compound & space group & case & functional & remark & result \\
\hline
zinc blende indium monophosphide & F$\bar{4}$3m, No. 216 & copper interstitial defect ($\mathrm{Cu_{i}}$) & HSE06 hybrid DFT & - & distance from the Cu atom to its nearest neighbour, P (charge +1) 2.38 Å \\
a-SiO$_2$ (4.1 OH/nm²) & - & reaction [C2H3O2]* + Ru(PhEt)(Et-chd) → [C2H3O2]Ru(PhEt)* + Et-chd (Ru(PhEt)(Et-chd) = (1-ethyl-1,4-cyclohexadiene)(ethylbenzene)ruthenium) at a full inhibitor layer of acetic acid (bound by AcOH + OH* → C2H3O2* + H2O; 3.4 per nm²), less one molecule per cell,, 1.45 nm² cell, gas at 10 Pa & transition-state theory on HSE06-D3(BJ)//r2SCAN+rVV10 & not checked against measurements; crowded by its periodic images; from a constrained structure, not a true saddle; one patch of a glass that a learned potential made; the products lie above the transition state; the slab has a lower form; with estimated vibrations & log10 of the net rate per site in s⁻¹, ignoring competing reactions (150 °C) -25.1; log10 of the net rate per site in s⁻¹, ignoring competing reactions (250 °C) -20.3; log10 of the net rate per site in s⁻¹, ignoring competing reactions (350 °C) -17.4 \\
aqueous cleavage of the Si-O bond of Si(OH)3-OH by HF with HCl & - & 3 further explicit waters, etchant at 1 mol/L, its parts already together, associative path & DLPNO-CCSD(T)/CBS//B3LYP-D4 plus ωB97M-V/SMD solvation & this method missed its lab check; the change with temperature is unreliable & log10 of the Eyring rate per bond in s⁻¹ (80 °C, 1 mol/L of preassociated etchant) 2.4 \\
amorphous In-Ga-Zn oxide (In:Ga:Zn = 2:1:1) & - & O atom (bonded to 3 In and 1 Zn at 2.03 to 2.27 Å), defect-free, quenched sample 6 & HSE06 on r2SCAN geometries & such values missed their lab check; a learned potential made the glass & quadrupole coupling C_Q of ¹⁷O -3.56 MHz \\
a (001) superlattice of anatase TiO2 and HfO2 & - & 1 and 1 cation planes in turn, stress-free, space group C2, the ideal anatase cell's axes a ≤ b, single domain at 0 K and fixed strain & DFT-LDA & the same calculation in r2SCAN+rVV10 missed its lab check; the cell is polar, so this may be a frozen ferroelectric's response & lowest principal static permittivity 14.2; middle principal static permittivity 34.8; highest principal static permittivity 96.4 \\
additional O adatom on Ru(0001) already carrying 5.0 O atoms/nm² & - & 1.59 nm² cell & rev-vdW-DF2 & - & net Bader charge on the adsorbate -0.79 e; work function change on adsorption 0.09 eV; highest harmonic wavenumber of the adsorbate 507 cm-1 \\
isolated neutral Ti–Nb atom pair & - & lowest electronic state found, head-on collision, by centre-of-mass energy & scalar-relativistic MP2 & not checked against measurements; less sure, as one determinant describes the pair poorly & distance of closest approach (at 300 eV) 0.801 Å \\
zinc blende Si$_{0.5}$Ge$_{0.5}$ & - & iron interstitial defect ($\mathrm{Fe_{i}}$), an ordered alloy, charge +1, spin 3/2, about C3v symmetry, nucleus: Si with 4 Ge at 2.38 to 2.44 Å and 1 Fe at 2.50 Å, 2.5 Å from the atom with the most spin & HSE06 hybrid DFT & the isotropic part lacks core polarization & isotropic ²⁹Si hyperfine coupling a 5.26 MHz; axial ²⁹Si hyperfine coupling b (A∥ = a + 2b) 0.89 MHz \\
gaseous PH2F & - & name: fluorophosphine & binary-encounter-Bethe (BEB) theory on Hartree-Fock orbitals with an ωB97M-V threshold & not checked against measurements & peak total electron-impact ionization cross section 4.77 Å²; electron energy at the peak of the ionization cross section 80 eV \\
breaking of the Si-O bond of Si(OCH$_2$CH$_3$)$_3$-OCH$_2$CH$_3$ by acid hydrolysis with H$_3$O⁺ as the aqueous etchant & - & 3 further explicit waters, etchant at 1 mol/L, associative path & ωB97M-V/C-PCM//B3LYP-D4 & this method missed its lab check; the change with temperature is unreliable; probably too high, as the hydronium must stay beside the bond & log10 of the Eyring rate per bond in s⁻¹ (80 °C, 1 mol/L of etchant) 0.1; log10 of the Eyring rate per bond in s⁻¹ (160 °C, 1 mol/L of etchant) 0.6 \\
gas-phase reaction GeMe2(NH2)2 → GeMe(NH2)2 + Me & - & - & a collision-limit estimate on r2SCAN-D4//PBE0-D3(BJ) & not checked against measurements & log10 of an upper bound on the high-pressure rate constant in s⁻¹ (200 °C) -13.5; log10 of an upper bound on the high-pressure rate constant in s⁻¹ (300 °C) -7.8; log10 of an upper bound on the high-pressure rate constant in s⁻¹ (400 °C) -3.8 \\
the reaction Rh(Me-amd)(CO)* → Rh(CO)* + Me-amd* on Al/Rh-terminated RhAl(110) & - & Me-amd: N,N'-dimethylacetamidinate & r2SCAN+rVV10//rev-vdW-DF2 & this method puts whole depositions too far uphill & reaction energy (each species adsorbed separately) 0.39 eV \\